DFT results

| Formula | Space group | Case | Theory | Remark | Computed band-gap energy [eV] | experiment |
|---|---|---|---|---|---|---|
| cubic Ni2PbO4 | #227 | - | HSE06 | doubtful | 0.83 | - |
| tetragonal LaFeGe3 | #107 | -2.25% (001) biaxial strain | HSE06 | - | 0.00 | - |
| tetragonal CrMnAl | #107 | - | HSE06 | - | 0.00 | - |
| trigonal Hf4Al2CN | #164 | - | HSE06 | - | 0.00 | - |
| tetragonal Ga2AlP3 | #119 | (001) biaxial strain, ε_∥ = +3%, ε_⊥ = 0 | HSE06 | - | 2.19 | - |
| hafnium indium carbide MAX phase | #194 | external pressure of 4 GPa | TPSS | - | 0.00 | Hf2InC (211 MAX phase, P63/mmc) at ambient pressure: band gap = 0 eV (a metal, no gap) |
| inverse spinel magnesium orthostannate | #74 | - | SCAN0 | - | 5.54 | - |
| tetragonal HfNi2Si2 | #139 | uniaxial strain ε = -2% along [001] | MS-B86bl | - | 0.00 | - |
| rhombohedral CsLi2P | #166 | - | HSE06 | - | 1.38 | - |
| monoclinic Fr3At2IBr3Cl3 | #8 | - | HSE06 | - | 2.94 | - |
| tetragonal Ra2SrHf2O7 | #139 | - | HSE06 | - | 5.16 | - |
| trigonal Ti2W3S4Se6 | #156 | - | HSE03 | - | 0.00 | - |
| Au2AgZn | P4/mmm | at 12 GPa | HSE06 | - | 0.00 | - |
| monoclinic Ag2HgSiSTe3 | #8 | - | HSE06 | - | 1.12 | - |
| tetragonal LiSr2BiO | #123 | - | HSE06 | - | 0.45 | - |
| monoclinic Ag2CdSiSe2Te2 | #5 | - | PBEsol | - | 0.33 | - |